Computed values

LaPt₅ (space group P6/mmm) by WC → density of states within about 0.4 eV of the Fermi energy 0.695 states/eV per atom
3C-SiC by MS2 → calculated band gap E_g 1.67 eV; vs experiment: band gap = 2.3 eV (β (cubic, 3C))
α-CdSO₄, (100)-oriented surface, slab thickness = 9.8 Å by HSE06@PBE → ionization energy 9.01 eV
WMoO6 (space group P4mm), neutral Mo-on-W antisite, 32-atom cell by PBEsol → calculated occupied-unoccupied gap 0.066 eV